DFT results

Calculations on a Mn-on-Zn substitution (MnZn) (site 1 of 2) in Cd1 Mg2 O5 Zn2 in Imm2 (1 out of 10) with r2SCAN meta-GGA yield a theoretical HOMO-LUMO energy gap ΔEHL of 0.370 eV. Calculations on a Ge-on-In substitution (GeIn) (site 4 of 6) in Al1 In6 Sb7 in Cm (1 out of 18) with HSE06 hybrid DFT yield a theoretical HOMO-LUMO energy gap ΔEHL of 0.000 eV. With HSE06 hybrid DFT, we obtain for CdHg3Se4 in I-42m a theoretical HOMO-LUMO energy gap ΔEHL of 0.174 eV. Calculations on a Pb-on-Al substitution (PbAl) (4-fold site) in theta-aluminium oxide in C2/m (1 out of 16) with DD-RSH-CAM yield a theoretical HOMO-LUMO energy gap ΔEHL of 3.125 eV, a total spin magnetic moment of the cell of 1 Bohr magnetons and a largest atomic spin magnetic moment of 0.205 Bohr magnetons. With HISS, we obtain for a sheet of NbMo2Se6 a theoretical HOMO-LUMO energy gap ΔEHL of 0.808 eV and a largest atomic spin magnetic moment of 0.624 Bohr magnetons. With HSE06 hybrid DFT, we obtain for a neutral In vacancy (4-fold site) in MgCdIn4O8 in C2/m (28-atom cell) a theoretical HOMO-LUMO energy gap ΔEHL of 0.234 eV, a total spin magnetic moment of the cell of 3 Bohr magnetons and a largest atomic spin magnetic moment of 0.671 Bohr magnetons. Calculations on Nb substituting for Mo (site 1 of 2) in WMoS4 in Cm (1 in 6) with rVV10 yield a theoretical HOMO-LUMO energy gap ΔEHL of 0.000 eV. Calculations on a neutral Zr vacancy defect (VZr) in a sheet of zirconium tritelluride (supercell of 32 atoms) with HSE06 hybrid DFT yield a theoretical HOMO-LUMO energy gap ΔEHL of 0.000 eV. Calculations on a Cl-on-O substitution (ClO) (next to 3 Lu) in Lu1 O6 Sc1 Y2 in P-6m2 (1 out of 18) with WC yield a theoretical HOMO-LUMO energy gap ΔEHL of 0.000 eV. With HSE06 hybrid DFT, we obtain for C substituting for Al in Al6Ge5 in R-3c (4.17% C) a theoretical HOMO-LUMO energy gap ΔEHL of 0.000 eV. Calculations on a Sn-on-As substitution (SnAs) (site 1 of 3) in As5 B3 Ga3 N1 in P2 (1 out of 10) with HSE06 hybrid DFT yield a theoretical HOMO-LUMO energy gap ΔEHL of 0.000 eV. With DFT-LDA, we obtain for a N-on-Se substitution (NSe) in Cd2 Hg1 Se1 Te2 in Cm (1 out of 6) a theoretical HOMO-LUMO energy gap ΔEHL of 0.000 eV. Calculations on a neutral Zr vacancy defect (VZr) in Ba1 N4 W1 Zr1 in P21/m (supercell of 28 atoms) with r2SCAN meta-GGA yield a theoretical HOMO-LUMO energy gap ΔEHL of 0.246 eV. Calculations on a Ba-on-Cs substitution (BaCs) (14-fold site) in As2 Cs5 Cu1 in R-3m (1 out of 20) with DD-RSH-CAM yield a theoretical HOMO-LUMO energy gap ΔEHL of 0.694 eV, a total spin magnetic moment of the cell of 1 Bohr magnetons and a largest atomic spin magnetic moment of 0.061 Bohr magnetons. With GGA-PBEsol, we obtain for a Tl-on-Hg substitution (TlHg) (next to 3 Se and 1 Te) in Hg1 Se1 Te1 Zn1 in R3m (1 out of 8) a theoretical HOMO-LUMO energy gap ΔEHL of 0.000 eV. Calculations on a C-on-Se substitution (CSe) (site 1 of 2) in epsilon-indium(II) selenide (1 out of 16) with HSE12 yield a theoretical HOMO-LUMO energy gap ΔEHL of 0.813 eV. With r2SCAN meta-GGA, we obtain for a Bi-on-Te substitution (BiTe) (site 4 of 4) in Cd3 S4 Te4 Zn5 in P3m1 (1 out of 12) (remark: doubtful: the moment doesn't fit the electron count, so bands are partly filled on this k-mesh) a theoretical HOMO-LUMO energy gap ΔEHL of 0.000 eV. With r2SCAN meta-GGA, we obtain for a Mg-on-In substitution (MgIn) (site 3 of 7) in Al1 In7 P2 Sb6 in Pm (1 out of 14) a theoretical HOMO-LUMO energy gap ΔEHL of 0.000 eV. With HSE06 hybrid DFT, we obtain for a neutral Sb vacancy defect (VSb) (site 2 of 3) in Al6 As5 Ga2 Sb3 in Cm (supercell of 48 atoms) (remark: doubtful: the moment doesn't fit the electron count, so bands are partly filled on this k-mesh) a theoretical HOMO-LUMO energy gap ΔEHL of 0.000 eV, a total spin magnetic moment of the cell of 0.500 Bohr magnetons and a largest atomic spin magnetic moment of 0.108 Bohr magnetons. With HSE06 hybrid DFT, we obtain for a Zr-on-Mg substitution (ZrMg) in dimagnesium silicide in Fm-3m (3.85% Zr substitution) a theoretical HOMO-LUMO energy gap ΔEHL of 0.000 eV. Calculations on a Sn-on-Al substitution (SnAl) in Al1 As4 Ga4 Sb1 in R3m (1 out of 4) with r2SCAN meta-GGA yield a theoretical HOMO-LUMO energy gap ΔEHL of 0.000 eV. Calculations on a Br-on-Se substitution (BrSe) in orthorhombic germanium monoselenide (1 out of 16) with DFT-LDA yield a theoretical HOMO-LUMO energy gap ΔEHL of 0.000 eV. Calculations on Ag1 Cu1 Ga2 Se2 Te2 in C2 with GGA-PBEsol yield a theoretical HOMO-LUMO energy gap ΔEHL of 0.123 eV. With r2SCAN+rVV10, we obtain for a vanadium-on-Al substitution (next to 1 N) in Al6 C3 N2 in R-3m (1 out of 24) (remark: doubtful: the moment doesn't fit the electron count, so bands are partly filled on this k-mesh) a theoretical HOMO-LUMO energy gap ΔEHL of 0.000 eV. Calculations on a P-on-O substitution (PO) (3-fold site) in β-boric oxide in Cmc21 (1 out of 18) with DD-r2SCANH yield a theoretical HOMO-LUMO energy gap ΔEHL of 4.971 eV, a total spin magnetic moment of the cell of 1 Bohr magnetons and a largest atomic spin magnetic moment of 0.329 Bohr magnetons. Calculations on an As-on-N substitution (AsN) (site 1 of 5) in Ga8 N5 P3 in P3m1 (1 out of 15) with r2SCAN+D4 yield a theoretical HOMO-LUMO energy gap ΔEHL of 0.000 eV. Calculations on a Si-on-P substitution (SiP) in monazite-type bismuth(III) phosphate (12.5% Si substitution) with HSE06 hybrid DFT (remark: doubtful: the run may have ended in a false, metastable or unconverged electronic or spin state) yield a theoretical HOMO-LUMO energy gap ΔEHL of 0.000 eV. With r2SCAN meta-GGA, we obtain for a neutral Ge vacancy (site 7 of 11) in SnGe15 in Amm2 (32-atom cell) a theoretical HOMO-LUMO energy gap ΔEHL of 0.000 eV. Calculations on a W-on-Cu substitution (WCu) in stannite CZGSe (1 out of 8) with HSE06 hybrid DFT (remark: doubtful: a missing or small moment may come from starting with too little spin, or none) yield a theoretical HOMO-LUMO energy gap ΔEHL of 0.000 eV. Calculations on hexagonal GeSb4Te7 in P-3m1 with HISS+SOC yield a theoretical HOMO-LUMO energy gap ΔEHL of 0.018 eV. Calculations on a P-on-S substitution (PS) in Ba1 In2 S2 Se2 in Cccm (1 out of 8) with r2SCAN meta-GGA yield a theoretical HOMO-LUMO energy gap ΔEHL of 0.845 eV. With DSH+SOC, we obtain for neutral interstitial O (O_{i}) in Li1 Lu1 Ni1 Sn1 in F-43m (supercell of 32 atoms) a theoretical HOMO-LUMO energy gap ΔEHL of 0.079 eV.